Computed values

Q: What does r²SCAN+rVV10 give for a free-standing (001) slab of tetragonal (P42/nmc) ZrO2 with 6 cation layers (indexed on a 3.6 × 3.6 × 5.2 Å cell, with 1 H2O taken up on each face per 26 Å² cell) (remark: not checked against measurements; the film left that phase as it relaxed, and what it became depends on the search)?
A: The cation layer 1–2 spacing (surface layer = 1, avg. of both sides) is 2.635 Å, the cation layer 2–3 spacing (surface layer = 1, avg. of both sides) is 2.641 Å and the cation layer 3–4 spacing (surface layer = 1, avg. of both sides) is 2.639 Å.

Task: estimate the DFT-PBEsol result for P21/c-phase Hf0.5Zr0.5O2 with 3.12% of cation sites Al, 3.12% of cation sites Sc and 1.56% of O sites vacant to compensate charge (stress-free, one quasi-random Hf15Zr15AlScO63 cell).
Answer: mean static dielectric constant at fixed strain 19.6, lowest principal low-frequency permittivity at constant strain, electronic plus ionic 16.5, intermediate principal component of the static permittivity tensor (clamped) 20.6 and largest principal static dielectric constant at fixed strain 21.8

Q: What does HSE06 on r²SCAN+rVV10 geometries give for a freestanding HfO2 membrane with (100) faces and 6 cation layers, derived from the centrosymmetric Pbcn polymorph (indexed on a 4.9 × 5.7 × 5.2 Å cell, with 2 H2O taken up on each face per 30 Å² cell) (remark: not checked against measurements; sensitive to the arrangement of H; the k-mesh can miss a band edge)?
A: The depth of the bulk conduction band minimum below the mean vacuum level of the two faces is 1.85 eV.

Task: estimate the r²SCAN + Boltzmann transport with a constant mean free path result for Ag (Fm-3m) (r2SCAN structure) (remark: this method missed its lab check).
Answer: apparent carrier concentration from the magnitude of the mean Hall coefficient at 295 K 8.72 ×10²² cm⁻³ and μ_Hall/ℓ (T = 295 K, MFP ℓ in nm) 0.840 cm²/Vs

Q: What does ωB97M-V/SMD//B3LYP-D4 with no outer waters give for SbCl5²⁻ (aq) (square pyramidal, singlet)?
A: The smallest Sb–Cl Wiberg bond index (WBI) is 0.44 and the WBI_max(Sb–Cl) is 0.74.

Q: What does transition-state theory on r²SCAN+rVV10 give for the reaction [C4H10O3P]H* + HfCp(NMe2)3 → [C4H10O3P]Hf(C5H5)(NMe2)2* + HNMe2 (HfCp(NMe2)3 = (cyclopentadienyl)tris(dimethylamido)hafnium) at a full inhibitor layer of butylphosphonic acid (bound by BuPO3H2 → PC4H10O3* + ½ H2; 5.7 per nm²) on clean Ru(0001) (1.57 nm² cell, gas at 10 Pa) (remark: not checked against measurements; from a constrained structure, not a true saddle; its electronic state is in doubt; the reference layer relaxed to a lower form; with estimated vibrations)?
A: The Arrhenius activation energy for reaction from the adsorbed state (250 °C) is 6.10 eV, the lg(A/s⁻¹) for the forward reaction of the adsorbed reactant, T = 250 °C is 8.4, the log10 of the surface reaction rate constant relative to the adsorbed state, k in s⁻¹, T = 250 °C is -50.4 and the base-10 logarithm of the reactive sticking coefficient, 250 °C is -63.4.

Task: estimate the B3LYP-D4/C-PCM with no outer waters result for [Y(HO2)(OH)(H2O)5]+ in aqueous media (distorted dodecahedral, singlet, ligand bound by 1 O and 1 OH, protonated at coordinated O; ligand, in any protonation state: peroxide).
Answer: max. harmonic vib. freq. 3851 1/cm

Task: estimate the ωB97X-D3(BJ) result for the formation of ZnCl and SiH3Cl from ZnCl2 and SiH3 via gas-phase abstraction.
Answer: Hirshfeld charge q(Zn) in the first product 0.33 e, Si-Cl bond length in the second product (bond formed by the reaction) 2.05 Å, Mayer bond index for the Si-Cl bond formed in the second product 1.13 and Hirshfeld charge of the silicon atom in the second product 0.34 e

Task: estimate the LAK on r²SCAN geometries result for an O atom (bonded to 3 In at 2.02 to 2.11 Å) in In2O3 in the amorphous phase (defect-free, quenched sample 1) (remark: such values missed their lab check; a learned potential made the glass).
Answer: ¹⁷O quadrupolar coupling constant C_Q 4.35 MHz

Task: estimate the PBE0-D3(BJ)//ωB97X-D3(BJ) result for the formation of the H2O⁺/SiCl2⁻ ion pair in electron collisions with free SiCl2(OH2) molecules (remark: not checked against measurements).
Answer: thermodynamic threshold energy at 0 K 11.60 eV

Q: What does PBE0-D3(BJ)//ωB97X-D3(BJ) give for the gas-phase dissociative electron attachment e⁻ + RhCp(CO)(PMe3) → RhCp(PMe3)⁻ + CO (remark: not checked against measurements)?
A: The thermodynamic threshold energy at 0 K is 2.00 eV.

Q: What does r²SCAN+rVV10//rev-vdW-DF2 give for AlCl3F(ads) → AlCl3(ads) + F(ads) on Al-terminated γ-TiAl(110) (remark: the same calculation in rev-vdW-DF2 missed its lab check; the slab's lower magnetic state isn't used)?
A: The activation energy from the adsorbed reactant is 0.39 eV.

Q: What does HSE06 on r²SCAN geometries give for the I_2 stacking fault on (0001) in hexagonal beryllium oxide (P6_3mc) (under 2% compressive biaxial strain in the plane)?
A: The potential energy offset for electrons across the fault, cation-face side minus anion-face side is -0.208 eV.

Q: What does rev-vdW-DF2 give for the reaction Rh(MeCp)(chd)* → Rh(cyclo[C(CH2)CHCHCHCH])(chd)* + H* on Rh(111) (chd: 1,3-cyclohexadiene) (remark: this method missed its lab check)?
A: The activation energy from the adsorbed reactant is 0.35 eV and the E_TS relative to the gas-phase reactant is -1.00 eV.

Task: estimate the r²SCAN on r²SCAN+rVV10 geometries result for a surface W atom (bonded to 2 H and 10 W, and to C of the adsorbate; level with the adsorbate-free surface's top heavy atom) beside reacted Hf(NMe2)4 (split into C8H23HfN4 (on W) and H (on W)) on bare W(110) (coverage 0.88 per nm²) (remark: other products may be lower).
Answer: ground-state Bader charge of W 0.24 e and final-state Bader charge of W, including the core-hole charge -0.34 e

Q: What does HSE06 at r²SCAN's lattice give for the Si_Hf defect in tetragonal hafnium silicate (I4_1/amd) (charge 0, Cs symmetry) (remark: the structure may be metastable in r2SCAN)?
A: The average Si–O bond length over 4 bonds to the defect Si is 1.766 Å.

Task: estimate the LAK on r²SCAN geometries result for a Zn atom (bonded to 4 O at 1.92 to 2.12 Å) in InGaZnO4 in the amorphous phase (defect-free, quenched sample 4) (remark: such values missed their lab check; a learned potential made the glass).
Answer: C_Q (e²qQ/h) of ⁶⁷Zn 27.9 MHz

Q: What does harmonic transition-state theory on optB88-vdW//rev-vdW-DF2 give for the reaction Pt(MeCp)(CH3)3* → Pt(MeCp)(CH3)2* + CH3* on Si-terminated PtSi(011) (axes b < a < c) (remark: the same calculation in rev-vdW-DF2 missed its lab check on barriers)?
A: The log10(k_1/s⁻¹), forward step, T = 200 °C is 7.5, the log10(k_1/s⁻¹), forward step, T = 300 °C is 8.4, the log10(k_1/s⁻¹), forward step, T = 400 °C is 9.1, the log10 of the reverse rate constant in s⁻¹ at 300 °C, per site at unit coverages is -15.3 and the common logarithm of the reaction probability per molecule striking the surface from the gas at 300 °C is -0.6.

Q: What does PBEsol on rescaled r²SCAN geometries give for a free-standing [001] nanowire (d = 0.48 nm) of tetragonal copper dialuminide (I4/mcm) (6 atoms per repeat, as Al4Cu2)?
A: The smearing-broadened DOS(E_F) for an in-gap Fermi level is 0.204 states/(eV atom).

Task: estimate the optB88-vdW//rev-vdW-DF2 result for CH2CNCH2* dissociation into CH2N* and CH2C* on the Al/Rh-terminated RhAl(110) surface (remark: the same calculation in rev-vdW-DF2 missed its lab check).
Answer: activation energy from the adsorbed reactant 1.08 eV

Task: estimate the HSE06+D3(BJ) + transition-state theory with a kT/h prefactor result for V_S near the h-BN/1L-MoS2 interface (1.5 Å into the monolayer MoS2 from interface 1, total charge 0, reaction: the S vacancy + H2 → 2 H on its cations) (remark: one path at one site in one model; may include a change elsewhere in the stack; a lower spin state wasn't relaxed; not checked against measurements).
Answer: common logarithm of the forward rate coefficient in s⁻¹, with zero-point correction, at 125 °C 9.9, common logarithm of the forward rate coefficient in s⁻¹, with zero-point correction, at 400 °C 11.4, decadic logarithm of the ZPVE-corrected rate constant of the reverse reaction in s⁻¹ at 125 °C -0.7 and decadic logarithm of the ZPVE-corrected rate constant of the reverse reaction in s⁻¹ at 400 °C 5.1

Task: estimate the r²SCAN+rVV10 result for one Ca atom on free-standing monolayer 1H-WS2 with one S vacancy in the upper face (where it lands from below) (remark: this method missed its lab check).
Answer: atom height above the monolayer mid-plane -3.37 Å

Task: estimate the LC-ωPBE-D3(BJ)/SMD//B3LYP-D4 result for the Si–N bond-breaking reaction of Si(NHSiH3)2(OH)-NHSiH3 (a cluster representing silicon nitride) with F⁻ and NH4⁺ in water (3 further explicit waters, etchant at 1 mol/L, its parts already together, associative path) (remark: this method missed its lab check; a lower path may exist; ωB97M-V's Si-N barriers are far below those from measured etch rates).
Answer: ΔG‡ at 25 °C (maximum rise in G from the reactants or any prior minimum) 84.0 kJ mol⁻¹ and log₁₀(k_TST/s⁻¹) per bond (25 °C, [preassociated etchant] = 1 M) -1.9

Task: estimate the r²SCAN+rVV10 result for Ni_S point defect in suspended monolayer 2H-MoS2.
Answer: thermodynamically stable charge state with the Fermi level at mid-gap 0.00 e

Task: estimate the DFT (r2SCAN) result for cubic copper (Fm-3m) (under a constant hydrostatic tension of 2 GPa).
Answer: cell length a 3.588 Å
Measurements on Cu (fcc, Fm-3m) at ambient pressure find a = 3.615 Å (precise measurement).

Task: estimate the hybrid DFT (HSE06) result for Nb/N co-substituted polar orthorhombic HfO2, Nb at 12.5% of the cation sublattice and N at 6.25% of the anion sublattice (stress-free, one quasi-random Hf28Nb4O60N4 cell, single domain, axis 1 the long one and 3 along the polarization as counted from fluorite) (remark: not checked against measurements).
Answer: stiffness coefficient C44 96 GPa, stiffness coefficient C55 88 GPa and stiffness coefficient C66 132 GPa

Task: estimate the harmonic transition-state theory on optB88-vdW//rev-vdW-DF2 result for the dissociation of adsorbed MoOCl into adsorbed MoCl and O on Mo(111) (remark: the same calculation in rev-vdW-DF2 missed its lab check on barriers).
Answer: log10(k_1/s⁻¹), forward step, T = 200 °C 4.9, log10(k_1/s⁻¹), forward step, T = 300 °C 6.4, log10(k_1/s⁻¹), forward step, T = 400 °C 7.3 and log10 of the reverse rate constant in s⁻¹ at 300 °C, per site at unit coverages 7.4

Q: What does LDA on r²SCAN+rVV10 geometries give for N_O at the 180° domain wall on (010) in polar orthorhombic HfO2 (space group Pca2_1) (with the tetragonal pattern reversed and the polar layers in register, which is locally Pbca, charge -1, defect at (0.25, 0.75, 0.25) of the non-polar parent's cell, 3-fold O site, one defect per 53 Å² of wall, wall moving with oxygen staying in its cation tetrahedron) (remark: not checked against measurements; uncorrected for its images' field, which can attract the wall)?
A: The activation energy for the domain wall to step through the defect (easier direction) is 1.784 eV, the activation energy of the single wall step that crosses the defect, taken in the harder direction is 1.823 eV, the overall energy barrier for the domain wall to pass the defect, easier direction is 2.186 eV and the highest overall energy barrier for domain-wall motion past the defect in the harder direction is 2.224 eV.

Task: estimate the harmonic transition-state theory on rev-vdW-DF2 result for the reaction SiCl2SiCl3* → SiCl3* + SiCl2* on Si-terminated tetragonal MoSi2(112) precovered with 3.2 CH per nm² (1.24 nm² cell) (remark: this method missed its lab check on clean surfaces' barriers; the surface itself rearranges; the barrier may be too high, as the path starts above the reactants' lowest state).
Answer: log10 of the reverse rate constant in s⁻¹ at 300 °C, per site at unit coverages -1.5

Task: estimate the DFT (r2SCAN) result for B-site Ga at the (111) ISF in cubic boron nitride (F-43m) (charge 0) (remark: not checked against measurements).
Answer: ΔE_seg (site adjacent to the fault plane, nearest position, negative = segregation favored) -0.312 eV and Δγ per 1% of sites (dilute random solution estimate) -9.2 mJ/m²

Task: estimate the a collision-limit estimate on ωB97M(2)//PBE0-D3(BJ) result for the gas-phase reaction ReF5 → ReF4 + F (remark: not checked against measurements).
Answer: upper bound on log10(k∞/s⁻¹) at 200 °C -25.7, upper bound on log10(k∞/s⁻¹) at 300 °C -18.3 and upper bound on log10(k∞/s⁻¹) at 400 °C -13.1

Q: What does ωB97M-V//ωB97X-D3(BJ) give for gaseous TaF4(OSiMe3) (name: tetrafluoro(trimethylsiloxo)tantalum)?
A: The tantalum 5d content of the orbital containing the added electron in the relaxed negative ion is 63 %, the tantalum 6s content of the orbital containing the added electron in the relaxed negative ion is 14 %, the fluorine 2p content of the orbital containing the added electron in the relaxed negative ion is 9 %, the oxygen 2p content of the orbital containing the added electron in the relaxed negative ion is 4 %, the excess-electron orbital weight outside the occupied free-atom shells (relaxed anion) is 7 % and the root-mean-square (RMS) radius of the orbital occupied by the extra electron in the geometry-optimized anion is 1.6 Å.